Within r2SCAN molecular dynamics, the recoil ejection of SiCl from the surface of Cl-covered Si(111) with one Cl adsorbed on each first-layer Si atom (kick 50° from the outward normal at a random open azimuth to the group SiCl as a whole, which has 3 Si-Si bonds to the surface and whose Si lies 2.06 Å below the highest atom, 1.15 nm² cell at 0 K, one trajectory after a recoil of 8.811 eV) is found to have a perpendicular kinetic energy E⊥ of SiCl at 17.11 fs of 2.92 eV, a perpendicular kinetic energy E⊥ of SiCl at 34.51 fs of 1.78 eV, a perpendicular kinetic energy E⊥ of SiCl at 60.19 fs of 1.19 eV, a perpendicular kinetic energy E⊥ of SiCl at 85.96 fs of 1.15 eV, a perpendicular kinetic energy E⊥ of SiCl at 114.43 fs of 1.13 eV and a perpendicular kinetic energy E⊥ of SiCl at 142.21 fs of 0.84 eV.